Formula & Symmetry & Method & Calculated energy gap [eV] \\
\hline
Zn2GeSe4 & I-42m & r2SCAN+rVV10 & 1.99 \\